{"compound": "monoclinic-phase HfO2 (-111), bare, then loaded with HBr at 0.8 per square nanometre", "system": "recoil ejection of HfBr from the surface, 22.89 eV outward normal kick, whole HfBr moiety with shared ligands, anchored by 6 Hf-O and 2 Br-Hf bonds, Hf 2.03 Å below the highest atom, 1.31 nm² cell, 0 K, 1 trajectory", "method": "r²SCAN molecular dynamics", "angle between the HfBrO2 velocity and the surface normal at the moment of escape [degrees]": 21, "lateral KE of the ejected HfBrO2 as it comes clear [eV]": 0.39, "rovibrational kinetic energy of HfBrO2 as it clears the surface [eV]": 1.93, "E_k(slab) when the HfBrO2 gets clear of the surface [eV]": 1.96, "greatest atomic displacement in the substrate at the instant the recoiling HfBrO2 escapes [angstrom]": 0.71}